compound	symmetry	method	heat of formation [eV/atom]
MgHg2S3	P3m1	SevenNet-l3i5 (machine-learned potential)	-0.55